First-principles data

| Compound | Space group | System | Functional | Remark | Result |
|---|---|---|---|---|---|
| MnP-type NiSi | - | averaged over orientations, single crystal with fully diffuse surfaces | RPBE + a Boltzmann size-effect model | not checked against measurements; its bulk resistivity comes from a calculation that missed its lab check | square-wire resistivity at 295 K and 5 nm linewidth 35.9 μΩ-cm; square-wire resistivity at 295 K and 10 nm linewidth 22.9 μΩ-cm; square-wire resistivity at 295 K and 20 nm linewidth 16.4 μΩ-cm; square-wire resistivity at 295 K and 50 nm linewidth 12.5 μΩ-cm |
| an extra Ru atom in fluorosilicate glass (SiOF) with 7% F | - | charge +1, mean over cells | r2SCAN+rVV10 on r2SCAN geometries | not checked against measurements; the glass is a bond-switching model | energy barrier to migrate 10 Å from the most stable site 0.53 eV |
| Si | Fd-3m, #227 | Fe dopant on the Si lattice site at the positive (interstitial) Frank partial, Burgers vector 1/3⟨111⟩, line along ⟨110⟩, fault plane (111), core structure: 5/7 ring, with every atom fourfold, one defect per 15.4 Å of line | DFT-r2SCAN | not checked against measurements | ε(+1/0) − E_VBM in the bulk 0.07 eV; ε(0/-1) − E_VBM in the bulk 0.34 eV |
| additional lithium atom in the amorphous Al2SiO5 matrix | - | Fermi level at mid-gap | DD-PBE0 on r2SCAN geometries | not checked against measurements; a learned potential made the glass | most stable charge state 1 e |
| IrO2 | P42/mnm | interstitial H, under 1 bar of H2, if no compound forms | r2SCAN+rVV10 on rescaled r2SCAN geometries | not checked against measurements | common logarithm of the equilibrium H-to-host atom ratio in solid solution at 100 °C -5.4; common logarithm of the equilibrium H-to-host atom ratio in solid solution at 400 °C -4.6; common logarithm of the equilibrium H-to-host atom ratio in solid solution at 800 °C -4.2 |
| transfer of CH2CHCH2 from adsorbed Co(CH2CHCH2) to the Co(0001) surface, leaving a Co adatom | - | - | optB88-vdW//rev-vdW-DF2 | the same calculation in rev-vdW-DF2 missed its lab check; no saddle, as the path falls straight to the products | peak energy of the proposed reaction pathway with respect to the adsorbed reactant 0.33 eV |
| amorphous In-Ga-Zn oxide (In:Ga:Zn = 1:3:2) | - | Ga atom (bonded to 4 O; 3.16 Å from the defect) at an O vacancy holding one H (charge -1; as H on metal; the missing O was bonded to 1 Ga and 3 Zn; nearest metals Ga at 1.6 Å, Zn at 1.6 Å, Ga at 2.0 Å, Ga at 3.2 Å and Ga at 3.3 Å) | DFT-r2SCAN | not checked against measurements; a learned potential made the glass; it may ionize in a larger cell; metals trap two of the electrons, and in HSE06 such forms are almost never as stable as charge +1; without the cell's charged background, about 0.2 eV higher per unit of positive charge; with the core hole its sign may differ | Ga 1s BE shift (initial state only) vs. mean Ga BE of the defect-free film -0.03 eV; initial-state contribution to the Ga 1s binding energy shift, referenced to the same atom with no defect present -0.09 eV |
| monoclinic HfO2(-111) hydroxylated to 2.3 bridged and 2.3 terminal OH groups/nm² | - | surface Hf atom (bonded to 6 O, and to Cl of the adsorbate; 1.9 Å below the adsorbate-free surface's top heavy atom) beside intact adsorbed HCl, coverage 0.76 per nm² | r2SCAN on r2SCAN+rVV10 geometries | at best metastable, as a reacted form is lower | Q_Bader of Hf (ground state) 2.63 e; Bader charge of Hf with the core hole (hole charge included) 2.76 e |